crystal & symmetry & theory & result \\
\hline
GdNi2Si2 & I4/mmm & r2SCAN meta-GGA & Gd 5d contribution to N(E$_F$) in states per eV per Gd atom 0.70; Gd 4f contribution to N(E$_F$) in states per eV per Gd atom 0.032; Ni 3d contribution to N(E$_F$) in states per eV per Ni atom 0.76; Si 3p contribution to N(E$_F$) in states per eV per Si atom 0.35 \\
AuCuPt$_2$Sc$_4$ & R$\bar{3}$m, rhombohedral & r2SCAN meta-GGA & Sc 3d contribution to N(E$_F$) in states per eV per Sc atom 0.68; Pt 5d contribution to N(E$_F$) in states per eV per Pt atom 0.22; Cu 3d contribution to N(E$_F$) in states per eV per Cu atom 0.11; Au 5d contribution to N(E$_F$) in states per eV per Au atom 0.13 \\
B$_4$Fe$_3$ & Immm, orthorhombic & r2SCAN meta-GGA & Fe 3d contribution to N(E$_F$) in states per eV per Fe atom 0.46; B 2p contribution to N(E$_F$) in states per eV per B atom 0.088 \\
CoGaIn$_2$La$_6$ & R$\bar{3}$, rhombohedral & r2SCAN meta-GGA & La 5d contribution to N(E$_F$) in states per eV per La atom 0.72; La 4f contribution to N(E$_F$) in states per eV per La atom 0.092; Co 3d contribution to N(E$_F$) in states per eV per Co atom 0.57; In 5s contribution to N(E$_F$) in states per eV per In atom 0.035; In 5p contribution to N(E$_F$) in states per eV per In atom 0.28; Ga 4s contribution to N(E$_F$) in states per eV per Ga atom 0.028 \\
Ti6P2N & C2/m & r2SCAN meta-GGA & Ti 3d contribution to N(E$_F$) in states per eV per Ti atom 0.95; P 3p contribution to N(E$_F$) in states per eV per P atom 0.045; N 2p contribution to N(E$_F$) in states per eV per N atom 0.052 \\
AlVZr & Imma, orthorhombic & r2SCAN meta-GGA & Zr 4d contribution to N(E$_F$) in states per eV per Zr atom 0.87; V 3d contribution to N(E$_F$) in states per eV per V atom 0.60; Al 3p contribution to N(E$_F$) in states per eV per Al atom 0.14 \\
FePt5Ga2 & Cmmm & r2SCAN meta-GGA & Fe 3d contribution to N(E$_F$) in states per eV per Fe atom 0.63; Pt 5d contribution to N(E$_F$) in states per eV per Pt atom 0.22; Ga 4s contribution to N(E$_F$) in states per eV per Ga atom 0.041; Ga 4p contribution to N(E$_F$) in states per eV per Ga atom 0.086 \\
La2PdAu3Sn4 & P-4m2 & r2SCAN meta-GGA & La 5d contribution to N(E$_F$) in states per eV per La atom 0.70; La 4f contribution to N(E$_F$) in states per eV per La atom 0.12; Pd 4d contribution to N(E$_F$) in states per eV per Pd atom 0.26; Au 5d contribution to N(E$_F$) in states per eV per Au atom 0.10; Sn 5s contribution to N(E$_F$) in states per eV per Sn atom 0.062; Sn 5p contribution to N(E$_F$) in states per eV per Sn atom 0.37 \\